First-principles data

FeSe (space group P4/nmm) (-1.5% uniaxial strain along [110]) was studied in GGA-PBE (remark: doubtful), where its D(E) averaged from about 0.2 eV below to about 0.2 eV above EF equals 0.774 states/eV per atom and its mean Fermi speed equals 2.427 10⁵ m/s.
Co4SnP (space group P-6m2) (at 4 GPa) was studied in GGA-PBE, where its D(E) averaged from about 0.2 eV below to about 0.2 eV above EF equals 0.980 states/eV per atom, its electron spin polarization in an energy window around EF equals -7.14 % and its maximum spin magnetic moment on a single atom equals 0.495 μ_B.
NbZrO4 (space group #115) (biaxially strained by +1.5% in the (100) plane, cell otherwise fixed) was studied in GGA-PBE, where its D(E) averaged from about 0.2 eV below to about 0.2 eV above EF equals 0.653 states/eV per atom, its strain energy equals 4.850 meV atom⁻¹ and its half-trace of the in-plane stress tensor (compression negative) equals 4.886 GPa.
WAl (space group #65) was studied in GGA-PBE, where its D(E) averaged from about 0.2 eV below to about 0.2 eV above EF equals 0.487 states/eV per atom and its mean Fermi speed equals 6.821 10⁵ m/s.
NbWSSe3 (space group #156) (+0.5% (0001) biaxial strain) was studied in GFN1-xTB (tight binding), where its D(E) averaged from about 0.2 eV below to about 0.2 eV above EF equals 0.782 states/eV per atom, its strain energy equals 0.339 meV atom⁻¹ and its half-trace of the in-plane stress tensor (compression negative) equals 0.702 GPa.
Within DFT-LDA, TaVS2Se2 (space group P3m1) is found to have a D(E) averaged from about 0.2 eV below to about 0.2 eV above EF of 0.747 states/eV per atom, an electron spin polarization in an energy window around EF of -17.41 % and a maximum spin magnetic moment on a single atom of 0.656 μ_B.
Ni2AuAlSb2 (space group #160) (-3.6% (0001) biaxial strain) was studied in GGA-PBEsol, where its D(E) averaged from about 0.2 eV below to about 0.2 eV above EF equals 0.367 states/eV per atom, its strain energy equals 20.58 meV atom⁻¹ and its half-trace of the in-plane stress tensor (compression negative) equals -5.364 GPa.
Within r²SCAN, GeSi3 (space group R-3m) is found to have a D(E) averaged from about 0.2 eV below to about 0.2 eV above EF of 0.421 states/eV per atom and a mean Fermi speed of 8.815 10⁵ m/s.
Pd3Cu3Sn2 (space group #166) (at the lattice parameters of Co3Cu3Sn2) was studied in GGA-PBEsol, where its D(E) averaged from about 0.2 eV below to about 0.2 eV above EF equals 0.274 states/eV per atom.
Pt2Cu2Al (space group #139) (at the lattice parameters of Co2Cu2Al) was studied in GGA-PBE, where its D(E) averaged from about 0.2 eV below to about 0.2 eV above EF equals 0.238 states/eV per atom.
Within GGA-PBE, NiCuAl2 (space group P4/mmm) (+1.5% biaxial strain in the (001) plane) is found to have a D(E) averaged from about 0.2 eV below to about 0.2 eV above EF of 0.257 states/eV per atom, a mean Fermi speed of 8.651 10⁵ m/s, a strain energy of 2.512 meV atom⁻¹ and a half-trace of the in-plane stress tensor (compression negative) of 2.009 GPa.
Within GGA-PBE, RuIrGeSi (space group #99) (biaxially strained by +1% in the (001) plane, cell otherwise fixed) is found to have a D(E) averaged from about 0.2 eV below to about 0.2 eV above EF of 0.554 states/eV per atom, a mean Fermi speed of 4.312 10⁵ m/s, a strain energy of 4.096 meV atom⁻¹ and a half-trace of the in-plane stress tensor (compression negative) of 4.598 GPa.
Ti2VCu3 (space group #156) (under 6 GPa pressure) was studied in DFT-LDA, where its D(E) averaged from about 0.2 eV below to about 0.2 eV above EF equals 0.830 states/eV per atom.
GdTiGe (space group I4/mmm) was studied in GGA-PBEsol, where its D(E) averaged from about 0.2 eV below to about 0.2 eV above EF equals 0.880 states/eV per atom, its electron spin polarization in an energy window around EF equals -8.27 % and its maximum spin magnetic moment on a single atom equals 7.025 μ_B.
Within GGA-PBEsol, SnAg2In (space group #225) (under 12 GPa pressure) is found to have a D(E) averaged from about 0.2 eV below to about 0.2 eV above EF of 0.433 states/eV per atom and a mean Fermi speed of 11.34 10⁵ m/s.
Experimentally, Ir (Fm-3m) has a shear modulus of 210 GPa (fcc, 293 K), a Young's modulus of 530 GPa (fcc, approximate), a C11 of 580 GPa (fcc, 298 K) and a C12 of 242 GPa (fcc, 298 K). Within vdW-DF2, fcc Ir (space group #225) is found to have a D(E) averaged from about 0.2 eV below to about 0.2 eV above EF of 1.116 states/eV per atom, a mean Fermi speed of 6.831 10⁵ m/s, a modulus of rigidity (Hill average) of 147.8 GPa, a Young's modulus (Voigt–Reuss–Hill average) of 369.2 GPa, an elastic stiffness constant C11 of 393.6 GPa and an elastic stiffness constant C12 of 171.2 GPa.
RuBiFe2O6 (space group #146) (under 3 GPa pressure) was studied in GGA-PBE, where its D(E) averaged from about 0.2 eV below to about 0.2 eV above EF equals 0.527 states/eV per atom, its electron spin polarization in an energy window around EF equals -91.02 % and its maximum spin magnetic moment on a single atom equals 3.438 μ_B.
Lu3In2P5 (space group #12) was studied in DFT-LDA, where its D(E) averaged from about 0.2 eV below to about 0.2 eV above EF equals 0.137 states/eV per atom.
zinc blende TiSb was studied in GGA-PBE, where its D(E) averaged from about 0.2 eV below to about 0.2 eV above EF equals 1.536 states/eV per atom, its mean Fermi speed equals 1.957 10⁵ m/s and its relative energy E_rel (reference: P63/mmc structure) equals 715.9 meV atom⁻¹.
Within GGA-PBEsol, TaSiC2 (space group #156) (+2.25% shear deformation between [11-20] and [1-100]) is found to have a D(E) averaged from about 0.2 eV below to about 0.2 eV above EF of 0.481 states/eV per atom, a mean Fermi speed of 3.362 10⁵ m/s, a strain energy of 2.546 meV atom⁻¹ and a shearing stress of 2.906 GPa.
Sr2RuHfO6 (space group #123) (under 8 GPa pressure) was studied in GGA-PBE (remark: doubtful), where its D(E) averaged from about 0.2 eV below to about 0.2 eV above EF equals 0.297 states/eV per atom, its electron spin polarization in an energy window around EF equals -14.41 % and its maximum spin magnetic moment on a single atom equals 1.275 μ_B.
Within GGA-PBE, B2 AuMg (space group Pm-3m) (+2.4% uniaxial strain along [001]) is found to have a D(E) averaged from about 0.2 eV below to about 0.2 eV above EF of 0.288 states/eV per atom, a mean Fermi speed of 13.37 10⁵ m/s, a strain energy of 1.531 meV atom⁻¹ and a uniaxial stress σ (positive in tension) of 1.288 GPa.
Within GGA-PBEsol, CoMnO3 (space group R-3) (-0.8% biaxial strain in the (0001) plane) (remark: not the ground state) is found to have a D(E) averaged from about 0.2 eV below to about 0.2 eV above EF of 0.811 states/eV per atom, an electron spin polarization in an energy window around EF of -46.06 %, a maximum spin magnetic moment on a single atom of 2.726 μ_B, a strain energy of 1.337 meV atom⁻¹ and a half-trace of the in-plane stress tensor (compression negative) of -2.490 GPa.
L21 LaCu2In (uniaxial [111] strain of -3%) was studied in WC, where its D(E) averaged from about 0.2 eV below to about 0.2 eV above EF equals 0.375 states/eV per atom, its mean Fermi speed equals 5.208 10⁵ m/s, its strain energy equals 6.599 meV atom⁻¹ and its uniaxial stress σ (positive in tension) equals -3.796 GPa.
LiBe2SiGe (space group #129) (-0.5% (001) biaxial strain) was studied in r²SCAN (remark: doubtful), where its D(E) averaged from about 0.2 eV below to about 0.2 eV above EF equals 0.202 states/eV per atom.
A sheet of GeBiInTe4 was studied in GGA-PBEsol, where its D(E) averaged from about 0.2 eV below to about 0.2 eV above EF equals 0.321 states/eV per atom.
Ge2Ga2Te5 (space group #164) (biaxially strained by +3% in the (0001) plane, cell otherwise fixed) was studied in r2SCAN+rVV10, where its D(E) averaged from about 0.2 eV below to about 0.2 eV above EF equals 0.335 states/eV per atom and its half-trace of the in-plane stress tensor (compression negative) equals 3.019 GPa.
Ga2NP (space group #187) (at the lattice parameters of Al2NP) was studied in optB88-vdW (remark: doubtful), where its D(E) averaged from about 0.2 eV below to about 0.2 eV above EF equals 0.114 states/eV per atom.
Within DFT-LDA, WVO4 (space group #65) is found to have a D(E) averaged from about 0.2 eV below to about 0.2 eV above EF of 0.651 states/eV per atom, an electron spin polarization in an energy window around EF of 18.29 % and a maximum spin magnetic moment on a single atom of 1.067 μ_B.
LiCu3 (space group #139) (-1% (110) biaxial strain) was studied in GGA-PBE, where its D(E) averaged from about 0.2 eV below to about 0.2 eV above EF equals 0.307 states/eV per atom, its mean Fermi speed equals 8.891 10⁵ m/s, its strain energy equals 1.433 meV atom⁻¹ and its half-trace of the in-plane stress tensor (compression negative) equals -1.742 GPa.
Within GGA-PBEsol, InGaTe3 (space group #12) (remark: doubtful) is found to have a D(E) averaged from about 0.2 eV below to about 0.2 eV above EF of 0.200 states/eV per atom.
Ti3MoSi3Ge (space group #6) (uniaxial [100] strain of -3%) was studied in r²SCAN, where its D(E) averaged from about 0.2 eV below to about 0.2 eV above EF equals 0.525 states/eV per atom, its strain energy equals 6.383 meV atom⁻¹ and its uniaxial stress σ (positive in tension) equals -4.568 GPa.